First-principles data

absorbed moisture (a single H2O, molecular or as two -OH groups) in amorphous indium-gallium-zinc oxide with a metal atom ratio of 2:3:1, Fermi level at the conduction band minimum, against water vapour by HSE06 hybrid DFT (remark: a learned potential made the glass; not checked against measurements, and a related check on crystals missed; without dispersion) => standard deviation over sites beside voids of the formation energy (charge 0, as two hydroxyls) 0.43 eV, standard deviation over sites beside voids of the formation energy (charge 0, as a whole molecule) 0.19 eV
T-phase (P42/nmc) ZrO2 (101) film with 5 layers of metal ions and vacuum on both sides, clean (1×2) slab, indexed to a 3.6 Å × 3.6 Å × 5.2 Å cell by r²SCAN+rVV10 (remark: not checked against measurements) => surface energy γ (mean of both faces) 1.44 J m⁻², energy with respect to the bulk monoclinic (P21/c) phase 470.2 meV per cation, ΔE_bulk of the parent phase relative to the m-phase (P21/c) 60.9 meV per cation, unsigned vacuum potential jump ΔV_vac between opposite faces 0.00 eV
aqueous [Al(C2H5O7P2)(H2O)4], octahedral, singlet, ligand bound by 2 phosphoryl O, protonated at alcohol O and phosphoryl O; ligand, in any protonation state: 1-hydroxyethane-1,1-diphosphonate by B3LYP-D4/C-PCM with 12 explicit outer waters => avg. d(Al–O_phosphoryl) 1.873 Å, average aluminum–water bond length 1.924 Å, n_HB donated to outer-shell waters 6, number of H-bonds accepted by the solute from the outer waters 6
amorphous oxide with a metal composition of In:Ga:Zn = 1:1:2, In atom (with a share of the trapped electrons; neighbours O at 2.05, 2.12, 2.22 and 2.36 Å; nearest metal In at 2.74 Å; 2.78 Å from the defect) at interstitial H (charge -1; as a hydroxyl; nearest metals Ga at 2.4 Å, In at 2.7 Å, In at 2.8 Å, Zn at 3.0 Å and In at 3.0 Å) by LAK ΔSCF on r²SCAN geometries (remark: not checked against measurements; a learned potential made the glass; it may ionize in a larger cell; metals trap two of the electrons, and in HSE06 such forms are almost never as stable as charge +1; includes a lasting rearrangement of the glass; without the cell's charged background, about 0.2 eV higher per unit of positive charge) => In 3d core-level binding energy shift relative to the In average in the defect-free film -0.50 eV
amorphous oxide with a metal composition of In:Ga:Zn = 1:2:1, O atom (bonded to 1 In and 2 Ga at 1.86 to 2.22 Å), pristine structure from quench run 2 by HSE06 on r²SCAN geometries (remark: such values missed their lab check; a learned potential made the glass) => C_Q (e²qQ/h) of ¹⁷O 4.92 MHz
a free-standing (100) film of 3 cation layers cut from monoclinic (P21/c) HfO2, bare by r²SCAN+rVV10 (remark: not checked against measurements; it may have no barrier to the lower form; only metastable) => mean bond distance from O to its 2 nearest-neighbor cations at the surface where the vacuum level is higher 1.97 Å, average Bader charge of 2-fold cation-coordinated oxygen at the higher-vacuum-level surface -1.22 e, mean bond distance from O to its 4 nearest-neighbor cations at the surface where the vacuum level is higher 2.25 Å, average Bader charge of 4-fold cation-coordinated oxygen at the higher-vacuum-level surface -1.37 e
vacancy–substitutional complex V_Se–Ta_W in a freestanding 2H-WSe2 sheet by rev-vdW-DF2 (remark: a carrier spreads over the cell; not checked against measurements) => formation energy when neutral (from bcc Ta, bcc W and solid Se) 2.02 eV
formation of neutral [GaF2(OH)(H2O)3] and H⁺ from the [GaF2(H2O)4]⁺ cation in water by ωB97M-V/C-PCM//B3LYP-D4 with no outer waters and a literature proton hydration energy (remark: the same calculation in ωB97M-V/SMD missed its lab check) => acid dissociation constant (pKa) at 25 °C 1.7
unsupported (011) nanosheet comprising 8 cationic layers of m-Hf0.5Zr0.5O2 (P21/c), alternating Hf and Zr planes, bare surfaces by r²SCAN+rVV10 (remark: not checked against measurements) => surface energy γ (mean of both faces) 1.89 J m⁻², energy with respect to the bulk monoclinic (P21/c) phase 553.8 meV per cation, unsigned vacuum potential jump ΔV_vac between opposite faces 0.00 eV
the gas-phase dissociative electron attachment e⁻ + IrF6 → IrF5 + F⁻ by B2GP-PLYP-D3(BJ)//ωB97X-D3(BJ) (remark: not checked against measurements; includes a large, rough spin-orbit shift) => 0 K thermochemical limit for the reaction -0.28 eV
Au [Fm-3m, #225], free-standing wire, 1.07 nm across and running along [100],, 21 atoms per period by RPBE on rescaled r²SCAN geometries => g(E_F), electronic density of states per atom at the Fermi level 0.403 states/(eV atom)
amorphous TiO2 surface with an OH density of 4.1 nm⁻², reaction O-H* + TiCl4 → O-TiCl3* + HCl at a full inhibitor layer of butanethiol (bound by BuSH + OH* → C4H9S* + H2O; 2.7 per nm²), 1.46 nm² of surface per supercell by optB88-vdW//r²SCAN+rVV10 (remark: not checked against measurements; an unconfirmed saddle; one patch of a glass that a learned potential made) => transition-state energy relative to the separated reactants -0.68 eV, E_TS − E_IS, with the adsorbed state as initial state (IS) 0.82 eV, ΔE‡ shift of the TS level by the inhibitor (inhibited − uninhibited, best site on each) 0.31 eV
amorphous SiOCN containing 11 atomic percent hydrogen (modeled as Si40O40N18C10H14), reaction Si-N + HF → Si-F + H-N of one molecule with one Si-N bond, at one 1.75 Å bond picked for a low product, with the attacked Si bonded to 2 O and 2 N, and the leaving N to 3 Si at angles of 125° and 126° to the bond, in the product by r²SCAN+rVV10 (remark: the glass is a bond-switching model) => r(Si_attacked–N_leaving) 3.33 Å, r(Si_attacked–F_molecule) 1.58 Å, F–H distance (F from the molecule, H the transferred atom) 3.32 Å, r(leaving N···transferred H) 1.01 Å
gas-phase reaction HfCpCl3 → HfCpCl2 + Cl by ωB97M(2)//PBE0-D3(BJ) (remark: not checked against measurements) => bond dissociation enthalpy, ΔH_298 489.0 kJ mol⁻¹
Sr substituting for Hf at the 180° domain wall on (010) in ferroelectric orthorhombic (Pca2_1) HfO2, Pbca-like wall, tetragonal mode reversed, polar layers in registry, charge state -2, defect at (0, 0, 0) in the nonpolar parent cell, one defect per 53 Å² of wall by r²SCAN+rVV10 => shortest bond length of Sr at its most favourable position at the domain wall 2.27 Å, Q_B(Sr), lowest-energy site at the wall 1.58 e, shortest strontium bond in the energetically preferred domain 2.26 Å, Bader partial charge of the strontium atom in its preferred domain 1.58 e
a-In-Zn-O (cation ratio In:Zn = 1:2), O atom (neighbours Zn at 2.00 Å (which has 4 O), Zn at 2.03 Å (5 O), Zn at 2.04 Å (4 O), In at 2.19 Å (5 O); 2.38 Å from the defect) with the most spin in its sphere at interstitial H (charge 0; as H on metal; nearest metals Zn at 1.7 Å, Zn at 1.8 Å, Zn at 2.5 Å, Zn at 3.1 Å and In at 3.3 Å) by r2SCAN meta-GGA (remark: a learned potential made the glass; the structure isn't a minimum in HSE06; this form is never the stable one in HSE06) => s-like net spin within the atom's PAW radius 0.004 electrons, p contribution to the atom's net spin in its projector augmented-wave (PAW) sphere 0.155 electrons